{"compound": "trigonal V2N3", "space_group": "#164", "method": "PBEsol", "a-axis lattice constant [Å]": 2.780, "lattice constant c [Å]": 6.195, "ρ [g/cc]": 5.762, "average nearest-neighbor distance ⟨d_NN⟩ [Å]": 1.740}